DFT results

ZB GaN containing germanium dopants on 12.5% of cation sites and compensating cation vacancies at a site fraction of 4.17%, stress-free, one quasi-random Ga40Ge6N48 cell; r2SCAN+rVV10; effective coordination number of Ga: 3.9; mean bond length of Ga: 1.940 Å; effective coordination number of Ge: 3.9; mean bond length of Ge: 1.867 Å; effective coordination number of N: 3.8; mean bond length of N: 1.929 Å
isolated O⁰–Si⁰ atom pair, lowest electronic state found, head-on collision, by centre-of-mass energy; scalar-relativistic CCSD(T) (remark: not checked against measurements); distance of closest approach (at 1000 eV): 0.318 Å; distance of closest approach (at 3000 eV): 0.1875 Å
Si (Fd3̄m), periodically ordered alloy containing 1 C_Si per 8 Si lattice sites, neutral Si7C cell of symmetry P-43m, in tension along [111], other stresses relaxed; RPBE; true tensile stress (at 1% tensile strain): 2.00 GPa; true tensile stress (at 2.5% tensile strain): 4.89 GPa; true tensile stress (at 5% tensile strain): 9.30 GPa; true tensile stress (at 7.5% tensile strain): 13.0 GPa; true tensile stress (at 10% tensile strain): 15.6 GPa; true tensile stress (at 11.2% tensile strain): 16.1 GPa
gas-phase bond fission of AlFBr₂ yielding AlBr₂ + F; ωB97M-V//ωB97X-D3(BJ) (remark: not checked against measurements); bond dissociation energy at 0 K: 6.54 eV
InGaZnO₄ quenched into the amorphous state at 3 K ps⁻¹, O atom (neighbours Zn at 1.95 Å (which has 4 O), Zn at 1.96 Å (4 O), In at 2.07 Å (4 O); 2.32 Å from the defect) at an O vacancy (charge +1; the missing O was bonded to 1 In, 1 Ga and 2 Zn; nearest metals Ga at 1.8 Å, Zn at 1.9 Å, In at 2.5 Å, Zn at 2.8 Å and Ga at 3.6 Å); HSE06 on r2SCAN geometries (remark: not checked against measurements; a learned potential made the glass; it may ionize in a larger cell; this form is never the stable one in HSE06); isotropic ¹⁷O hyperfine coupling: -80.0 MHz; principal ¹⁷O hyperfine value (smallest in size): -66.0 MHz; principal ¹⁷O hyperfine value (middle in size): -67.0 MHz; principal ¹⁷O hyperfine value (largest in size): -107 MHz
wurtzite Al₀.₇₅Sc₀.₂₅N doped with 8.33% In on the cation sites, stress-free, one quasi-random Al32Sc12In4N48 cell; DFT (PBEsol) (remark: not checked against measurements); lattice constant a: 3.254 Å; lattice constant c: 5.075 Å
Si₂N₂O (Cmc2₁), pair made of a nitrogen vacancy defect and an oxygen antisite on the nitrogen site, charge +1, spin 1/2, about C1 symmetry, nucleus: Si with 1 O at 1.62 Å and 3 N at 1.71 to 1.73 Å, 3.0 Å from the atom with the most spin; PBEsol on HSE06 geometries (remark: this charge is never the stable one); net spin on the atom (in its Voronoi cell): 0.007 electrons
the gas-phase reaction Ba(guan)2 → Ba(guan) + guan, guan: N,N'-diisopropyl-2-dimethylamidoguanidinato; a collision-limit estimate on r2SCAN-D4//PBE0-D3(BJ) (remark: not checked against measurements); log10 of an upper bound on the high-pressure rate constant in s⁻¹ (200 °C): -18.5; log10 of an upper bound on the high-pressure rate constant in s⁻¹ (300 °C): -11.6; log10 of an upper bound on the high-pressure rate constant in s⁻¹ (400 °C): -6.8
amorphous In-Ga-Zn oxide (In:Ga:Zn = 3:1:2), Zn atom (bonded to 5 O; 3.90 Å from the defect) at an O vacancy holding one H (charge -1; as H on metal; the missing O was bonded to 3 In and 1 Zn; nearest metals In at 1.7 Å, In at 2.1 Å, In at 2.5 Å, In at 2.7 Å and Zn at 3.7 Å); LAK on r2SCAN geometries (remark: such values missed their lab check; a learned potential made the glass; it may ionize in a larger cell; metals trap two of the electrons, and in HSE06 such forms are almost never as stable as charge +1); quadrupole coupling C_Q of ⁶⁷Zn: -23.5 MHz
CHCHCH adsorbed on the Rh(211) surface; rev-vdW-DF2 (remark: this method missed its lab check); formation energy (against CH4(g) and H2(g)): 2.35 eV
Ru-on-Ru(0001) thermal ALD (Ru(CH₂CHCH₂)₂(cod) → CH₃CH(CH₃)OH), doses: 10 Pa for 2 s then 100 Pa for 10 s, with 5 s purges, cod: 1,5-cyclooctadiene; a mean-field microkinetic model on rev-vdW-DF2 (worse than guessing on published processes) (remark: this model missed its lab check; the model has no sink for the precursor's carbon, so any that stays limits growth; no growth of Ru, with solid C favoured; that may be false, as this functional puts deposition too far uphill); net Ru growth per cycle (100 °C): 0.00 atoms/nm²; net Ru growth per cycle (200 °C): 0.00 atoms/nm²; net Ru growth per cycle (300 °C): 0.00 atoms/nm²; net Ru growth per cycle (400 °C): 0.00 atoms/nm²
TiCl₄ adsorbed on OH-terminated amorphous Al₂O₃ (7.2 OH nm⁻²), coverage 0.90 per nm², intact; RPA@PBEsol//r2SCAN+rVV10 (remark: not checked against measurements; one small patch, and a learned potential made the glass; the surface is metastable, as it has a lower form); adsorption energy (negative if bound): -1.20 eV